DFT results

## SnGeSe₂ (Fd-3m)
OFR2 results
cell volume per atom: 23.9 A^3/atom